Computed values

* [Pb(SO4)2(H2O)3]2- in aqueous media, roughly square pyramidal, singlet, ligand bound by 2 sulfuryl O; ligand, in any protonation state: sulfate: ωB97M-V/SMD//B3LYP-D4 with no outer waters intrinsic atomic orbital charge on Pb 1.27 e, mean intrinsic atomic orbital charge per SO4 ligand -1.65 e, mean intrinsic atomic orbital charge per water ligand 0.01 e, intrinsic atomic orbital charge on the most positive H 0.411 e